scandium trialuminide (Al3Sc) [Pm-3m] (L1₂ structure, superimposed hydrostatic tension of 2 GPa, (111)[11-2] shear, other stresses relaxed, stress and strain relative to the dilated cell) was studied in r2SCAN, where its shortest Al–Al bond length at peak stress among bonds present in the unstrained crystal equals 2.87 Å, its largest separation of initially neighboring aluminum atoms at the highest stress reached equals 3.29 Å, its minimum Al–Sc distance at maximum stress among atoms that are neighbors in the unstrained crystal equals 2.87 Å and its max. Al-Sc interatomic distance at max. stress (zero-strain neighbor list) equals 3.29 Å.